Calculated properties

| Compound | Symmetry | Functional | Result |
|---|---|---|---|
| Hf₂SnSb₃ | P4̄m2 | r2SCAN | mean interband ε2 from 800 to 2500 nm 22 |
| MnCoSn₄ | I422 | r2SCAN | field gradient Vzz (Mn) -2.75 ×10²¹ V/m²; field gradient's asymmetry (Mn) 0.00; quadrupole coupling size (Mn) 22.0 MHz; highest NQR line (Mn) 6.59 MHz; field gradient Vzz (Co) -2.50 ×10²¹ V/m²; field gradient's asymmetry (Co) 0.00 |
| RbGaSiO₄ | P31c | r2SCAN | electron mass (in the ab plane) 0.46 m_e; electron mass (along c) 0.48 m_e |
| Rb₂CaCdCl₆ | Fm3̄m | r²SCAN+rVV10 | mean electron mass 0.44 electron masses |